Computed values

Crystal  System  Theory  Remark  Energy of the heaped or upright form less the flat-lying form [eV]
supported Au_6 cluster on bare TaC(100)  prior to any reaction with the substrate  RPBE  the same calculation in r2SCAN+rVV10 missed its lab check; a larger cell may hold a lower, longer shape  0.31
supported Ag_3 cluster on bare NiAl(110)  prior to any reaction with the substrate  RPBE  the same calculation in r2SCAN+rVV10 missed its lab check  0.54
supported Pt_3 cluster on bare ZrN(100)  prior to any reaction with the substrate  GGA-PBEsol  the same calculation in r2SCAN+rVV10 missed its lab check  -0.29
a 4-atom Au cluster on Cu(111)  unreacted with the surface  GGA-PBEsol  the same calculation in r2SCAN+rVV10 missed its lab check; a larger cell may hold a lower, longer shape  0.72
supported Ag_4 cluster on bare MgO(100)  prior to any reaction with the substrate  rev-vdW-DF2  the same calculation in r2SCAN+rVV10 missed its lab check  -0.07
2-atom cobalt nucleus on the surface of monolayer MoSe₂  prior to any reaction with the substrate  HSE06+D3(BJ)//r2SCAN+rVV10  the same calculation in r2SCAN+rVV10 missed its lab check; an atom lies within the surface; rests on an intact structure that is metastable against reacting with the surface; the flat form isn't level  -0.18
Rh_2 on graphene  prior to any reaction with the substrate  r2SCAN+rVV10  this method missed its lab check  0.54
a 6-atom Ru cluster on bare rutile TiO2(110)  unreacted with the surface  r2SCAN+rVV10  this method missed its lab check; depends on the slab's thickness; the flat form isn't level  -2.31
supported W_6 cluster on bare TiC(100)  prior to any reaction with the substrate  GGA-PBEsol  the same calculation in r2SCAN+rVV10 missed its lab check  1.17
4-atom Ni cluster on the Ru(0001) surface  prior to any reaction with the substrate  r2SCAN+rVV10  this method missed its lab check; the program warned about an electronic state  1.04
supported Cu_2 cluster on bare InP(110)  prior to any reaction with the substrate  HSE06+D3(BJ)//r2SCAN+rVV10  the same calculation in r2SCAN+rVV10 missed its lab check; rests on an intact structure that is metastable against reacting with the surface  0.88
6-atom niobium nucleus on the surface of monolayer WSe₂  prior to any reaction with the substrate  HSE06+D3(BJ)//r2SCAN+rVV10  the same calculation in r2SCAN+rVV10 missed its lab check  -2.29
Pt6 cluster adsorbed on the bare (100) surface of distorted cubic TaN  prior to any reaction with the substrate  GGA-PBEsol  the same calculation in r2SCAN+rVV10 missed its lab check; the thin slab's layers came apart, and that gain counts as binding; a soft, vacancy-free slab, unlike the real crystal  1.52
adsorbed Ir cluster of 4 atoms on alpha-cristobalite SiO₂ (101) having 4.9 NH₂ sites per nm²  prior to any reaction with the substrate  GGA-PBEsol  the same calculation in r2SCAN+rVV10 missed its lab check; may include a change of the surface itself; rests on an intact structure that is metastable against reacting with the surface; the surface is metastable, as it has a lower form  0.18
a 4-atom Al cluster on bare Si(100), with buckled dimers (p(2×2))  unreacted with the surface  r2SCAN+rVV10  this method missed its lab check; the flat form isn't level  1.61
3-atom Ir cluster on the Rh(111) surface  prior to any reaction with the substrate  r2SCAN+rVV10  this method missed its lab check; the slab's magnetism may be an artefact  1.20
W_2 cluster on TiN(111) with O at 100% of the next-layer N sites  prior to any reaction with the substrate  GGA-PBEsol  the same calculation in r2SCAN+rVV10 missed its lab check; rests on an intact structure that is metastable against reacting with the surface; an idealized termination  0.77
cluster of 6 Cu atoms on the clean W termination of WC(0001)  prior to any reaction with the substrate  r2SCAN+rVV10  this method missed its lab check; a larger cell may hold a lower, longer shape  0.80
a 3-atom Cu cluster on Ag(111)  unreacted with the surface  GGA-PBEsol  the same calculation in r2SCAN+rVV10 missed its lab check  0.84
Ni_4 cluster on a 1T-HfS₂ monolayer  prior to any reaction with the substrate  HSE06+D3(BJ)//r2SCAN+rVV10  the same calculation in r2SCAN+rVV10 missed its lab check  1.39
4-atom copper nucleus on the surface of monolayer MoS₂  prior to any reaction with the substrate  rev-vdW-DF2  the same calculation in r2SCAN+rVV10 missed its lab check  0.06
m-HfO₂(1̄11)-supported Sb_4 cluster (bare support)  prior to any reaction with the substrate  GGA-PBEsol  the same calculation in r2SCAN+rVV10 missed its lab check; the flat form isn't level  -0.54
indium cluster (n = 6) on a bare alpha-phase Al₂O₃(0001) substrate  prior to any reaction with the substrate  r2SCAN+rVV10  this method missed its lab check; the flat form isn't level  -0.07
supported Mo_2 cluster on bare AlN(101̄0)  prior to any reaction with the substrate  HSE06+D3(BJ)//r2SCAN+rVV10  the same calculation in r2SCAN+rVV10 missed its lab check  1.80